With scalar-relativistic MP2, we obtain for an isolated neutral Mn–Sr atom pair (lowest electronic state found, head-on collision, vs. center-of-mass energy) (remark: not checked against measurements) a r_min(E = 1 eV) of 2.874 angstrom, a r_min(E = 10 eV) of 1.520 angstrom, a r_min(E = 100 eV) of 1.022 angstrom, a r_min(E = 300 eV) of 0.803 angstrom, a r_min(E = 1000 eV) of 0.578 angstrom and a r_min(E = 3000 eV) of 0.3995 angstrom. Calculations on an O atom (bonded to 3 In; 3.93 Å from the defect) at interstitial H (charge -1; as a hydroxyl; nearest metals In at 2.3 Å, Zn at 2.5 Å, In at 2.6 Å, Zn at 2.8 Å and In at 2.9 Å) in amorphous 4:2:3 indium-gallium-zinc oxide with r2SCAN (remark: not checked against measurements; a learned potential made the glass; metals trap two of the electrons, and in HSE06 such forms are almost never as stable as charge +1; includes a lasting rearrangement of the glass; without the cell's charged background, about 0.2 eV higher per unit of positive charge; with the core hole its sign may differ) yield an O 1s XPS binding energy shift (initial-state approximation) referenced to the mean of all O sites in the defect-free film of 0.18 eV and a defect-induced initial-state shift in the O 1s binding energy of the same atom of 0.20 eV. Calculations on the band of the bend of OH bonded to Hf and Si (one mode per cell) at the reacting site before the step O-H* + O-HfCl3* → (O)2HfCl2* + HCl (earlier: HfCl4 binds at O-H and loses Cl as HCl) on SiO2 (amorphous, surface OH: 4.1 nm⁻²) (supercell cross-section 1.5 nm²) with rev-vdW-DF2 (remark: such values missed their lab check in r2SCAN+rVV10; one small patch, and a learned potential made the glass) yield a harmonic frequency ω of 1188 cm⁻¹. With RPBE//rev-vdW-DF2, we obtain for BH2N(CH3)2_ads on molybdenum (321) (remark: the same calculation in rev-vdW-DF2 missed its lab check on binding energies) a harmonic ΔG_ads at 200 °C, 10 Pa of -0.02 eV, a harmonic ΔG_ads at 300 °C, 10 Pa of 0.26 eV and a harmonic ΔG_ads at 400 °C, 10 Pa of 0.53 eV. Calculations on the gas-phase reaction Al(CH3CH(CH3)O)(CH3)2 + Si(OH)2(OSiH3)2 → Al(OSi(OH)(OSiH3)2)(CH3)2 + CH3CH(CH3)OH (second reactant: a molecular model of a geminal silanol; surface modeled: silica) with ωB97X-D3(BJ) yield an Al–O bond distance (reacting bond, first reactant) of 1.70 angstrom, a first-reactant Mayer bond order for the Al–O bond that undergoes reaction of 1.14, a Hirshfeld partial charge on the Al atom of the first reactant of 0.61 e, a bond distance d(H–O) (reactant 2, reacting bond) of 0.96 angstrom and a Mayer bond order (MBO) of the reactive H–O bond in the second reactant of 0.93. With PBEsol + Boltzmann transport with a constant mean free path, we obtain for Sr2Au6Ga3 (R-3c) (r2SCAN structure) (remark: the same calculation in r2SCAN missed its lab check) a Hall carrier concentration n_H at 295 K (from the magnitude of the mean R_H) of 1.06 ×10²² cm⁻³ and a Hall mobility at 295 K normalized to a 1 nm mean free path of 2.35 cm²/Vs. With r²SCAN + transition-state theory with a kT/h prefactor, we obtain for oxygen vacancy near the a-HfO2/a-SiO2 interface (0.3 Å into the amorphous HfO2 from interface 1, total charge +2, reaction: H in the O vacancy + H on a nearby anion → the vacancy + H2) (remark: one path at one site in one model; may include a change elsewhere in the stack; not checked against measurements) a log10(k_f/s⁻¹) with zero-point energy correction at 125 °C of -11.0, a log10(k_f/s⁻¹) with zero-point energy correction at 400 °C of -1.0, a log10 of the ZPE-corrected reverse rate constant in s⁻¹ at 125 °C of -8.2 and a log10 of the ZPE-corrected reverse rate constant in s⁻¹ at 400 °C of 0.6. With scalar-relativistic MP2, we obtain for an isolated neutral B–Pb atom pair (pair energy minus the sum of the isolated-atom energies, lowest state found) (remark: not checked against measurements) an interaction energy ΔE_int at 0.7 Å of 235.3 eV. Calculations on the F dopant at the O site of amorphous Ga-Zn-O with cation ratio Ga:Zn = 5:1 (O site originally coordinated by two Ga at 1.90 and 1.92 Å and two Zn at 2.01 and 2.12 Å) with HSE06 (remark: a learned potential made the glass; not checked against measurements; one site in one model) yield a (-/+) charge transition level below the CBM of -0.13 eV. Calculations on the reaction Ru(dmbd)(CO)3 → C9H9O3Ru* + H* (dissociative adsorption; dmbd = 2,3-dimethylbutadiene) on bare Ru(0001) (1.01 nm² cell) with transition-state theory on RPBE//r²SCAN+rVV10 (remark: r2SCAN+rVV10 missed its lab check on barriers; a lower path may exist) yield a common logarithm of the rate constant in s⁻¹ for the adsorbed reactant to cross the barrier at 100 °C of -5.2, a common logarithm of the rate constant in s⁻¹ for the adsorbed reactant to cross the barrier at 200 °C of -1.4, a common logarithm of the rate constant in s⁻¹ for the adsorbed reactant to cross the barrier at 300 °C of 1.1 and a common logarithm of the rate constant in s⁻¹ for the adsorbed reactant to cross the barrier at 400 °C of 2.9. With transition-state theory on ωB97M-V//r²SCAN+rVV10, we obtain for the reaction C3H9OSi* + H* → C3H10OSi at a full inhibitor layer of (dimethylamino)trimethylsilane (bound by SiMe3(NMe2) + H* → SiC3H9* + C2H7N; 2.5 per nm²) on amorphous Si2N2O surface terminated with 1.7 NH2, 3.4 OH and 3.4 NH groups per nm² (simulation cell cross-section 1.18 nm²) (remark: r2SCAN+rVV10 missed its lab check on layers' densities and losses; an upper limit; from a constrained structure, not a true saddle; its edge-sharing tetrahedra may be unusually reactive; one patch of a glass that a learned potential made; the loss may only thin the layer; the slab has a lower form; with estimated vibrations) a log10 of the net rate per site in s⁻¹ at 150 °C, ignoring competing reactions of -31.3, a log10 of the net rate per site in s⁻¹ at 250 °C, ignoring competing reactions of -22.8, a log10 of the net rate per site in s⁻¹ at 350 °C, ignoring competing reactions of -16.9 and a log10 of the net rate per site in s⁻¹ at 450 °C, ignoring competing reactions of -12.7. With rev-vdW-DF2 on r²SCAN+rVV10 geometries, we obtain for the reaction Si-O + NH3 → Si-NH2 + H-O of one molecule with one Si-O bond in Al2SiO5 glass (one representative bond, r = 1.57 Å, attacked atom Si (neighbors O ×4), leaving atom O (neighbors Si ×1, Al ×1, bond angle 162°)) (remark: barely checked against measurements; a learned potential made the glass; other bonds change too; probably about 0.2 eV too low, to judge by coupled cluster on molecules; the search is unsure in glasses with a metal; includes the molecule's move from another atom, where it may react more easily; the attacked bond doesn't fully break) an activation energy E_a from the lowest-energy pre-reaction state at the bond of 3.69 eV. Calculations on the dissociative attachment of a free electron to BH(OH)2 (gas phase, products B(OH)2⁻ and H) with CCSD(T)//ωB97X-D3(BJ) (remark: not checked against measurements) yield a thermochemical threshold at 0 K of 3.96 eV. Calculations on yttrium-doped wurtzite GaN (33.3% of cation sites) ((0001)-oriented film at +3% biaxial strain, single Ga32Y16N48 special quasirandom structure) with LDA (remark: not checked against measurements) yield an open-circuit longitudinal sound velocity along the c axis of 6.43 km/s. Calculations on the P_Al defect in corundum (aluminum oxide) (q = +2, n_def = 1 × 10²⁰ cm⁻³, no scattering by free carriers) with PBEsol (partly with r²SCAN force constants) + T-matrix and Boltzmann transport (remark: the same calculation in r2SCAN missed its lab check on dopants that give free carriers; the defect's scattering is probably a little low) yield a κ_lat perpendicular to c at 300 K of 32.4 W/(m K) and a κ_ph(300 K) along c of 33.2 W/(m K). With r²SCAN+rVV10 with spin–orbit coupling, we obtain for N2 substituting for Se in freestanding monolayer 2H-WSe2 (remark: the same atoms are lower as another defect; such values missed their lab check) a (2-/-) charge transition level above the VBM of 2.02 eV, a (2-/-) charge transition level below the CBM of -0.60 eV and an ε(-1/-2) vs. vacuum of -3.07 eV. With r²SCAN ΔSCF, we obtain for an O atom (neighbours In at 2.03 Å (which has 4 O), In at 2.12 Å (5 O), In at 2.25 Å (5 O), In at 2.30 Å (6 O); 1.85 Å from the defect) at an O vacancy (charge +2; the missing O was bonded to 2 In and 1 Zn; nearest metals In at 2.3 Å, In at 2.4 Å, Zn at 2.8 Å, In at 2.8 Å and In at 3.1 Å) in amorphous 2:1:2 indium-gallium-zinc oxide (remark: not checked against measurements; a learned potential made the glass; without the cell's charged background, about 0.2 eV higher per unit of positive charge) an O 1s chemical shift in binding energy, referenced to the average of all O sites in the defect-free film of 0.66 eV. Calculations on Zn migration by the interstitial mechanism in beta-Ga2O3 (C2/m) (path: the lowest for long-range travel along one line, charge +2) with PBEsol (remark: an unconfirmed saddle; not checked against measurements) yield an E_m of 0.55 eV. With optB88-vdW//PBE0-D3(BJ), we obtain for the gas-phase reaction SiH3OCH3 → SiH2OCH3 + H (remark: not checked against measurements) an enthalpy change for the reaction at 298 K of 373.8 kJ/mol. With rev-vdW-DF2//r²SCAN+rVV10, we obtain for the reaction H(g) + CH3* → CH2* + H2(g) (abstraction by a radical) at a surface C atom at a step's edge on otherwise H-passivated 4H-SiC(0001) surface with bilayer-high steps (H* on an C next to the site, 2.62 nm² cell) (remark: r2SCAN+rVV10 missed its lab check on barriers) a transition-state energy relative to the adsorbed state of 0.11 eV, an E_TS − E(separated reactants) of 0.04 eV, a reverse activation energy from the adsorbed products of 0.64 eV and an overall activation energy, largest rise from any state to a later one, with desorption included of 0.11 eV. Calculations on an N dangling bond (backed by two Si) with O in place of the N near the interface of Si4O5N2 on Si(001) (3.7 Å from interface 2 on the amorphous Si4O5N2 side) with HSE06 (remark: one site in one model; shallow levels aren't counted) yield a q for all E_F within the Si band gap of 0.00 e. Calculations on the Co_B defect in h-boron nitride with DD-RSH-CAM (remark: a charge may not be stable; this method missed its lab check) yield a minimum stable charge state of -2 e. With HSE06 on r²SCAN+rVV10 geometries, we obtain for a 3-layer stack of GaSe in AbbA BccB CbbC stacking (stacking written from the bottom layer up, anion sites capitalized) (remark: not checked against measurements) a ΔV (electrostatic potential averaged over atomic sites, layer 2 − layer 1, counted from the bottom) of -8.2 mV and a ΔV (electrostatic potential averaged over atomic sites, layer 3 − layer 2, counted from the bottom) of -8.4 mV. With transition-state theory on CCSD(T)//PBE0-D3(BJ), we obtain for the gas-phase reaction SiH(NMe2)3 → SiH2(NMe2)2 + MeN=CH2 (remark: not checked against measurements) a lg(k∞/s⁻¹) at T = 200 °C of -21.7, a lg(k∞/s⁻¹) at T = 300 °C of -15.6 and a lg(k∞/s⁻¹) at T = 400 °C of -11.3.